Simulation summary

- 2H-WS$_2$ (No. 194), (Cl$_\text{S}$ + Mo$_\text{W}$) complex, 2H polytype, at the measured lattice, charge +1, atom: S with 2 W at 2.39 Å and 1 Mo at 2.40 Å, 2.4 Å from the defect: HSE06 ΔSCF on r²SCAN geometries (remark: such values missed their lab check, which had only other elements) S 2p BE shift vs. pristine crystal 0.48 eV
- C (Fd-3m), Be on C's site next to S on C's site, charge 0, atom: S with 3 C at 1.70 to 1.71 Å and 1 Be at 1.76 Å, part of the defect: PBEsol ΔSCF on r²SCAN geometries (remark: such values missed their lab check, which had only other elements; one k-point can split like atoms by about 0.3 eV) S 2p core-level shift with respect to S_C in the +2 charge state -3.60 eV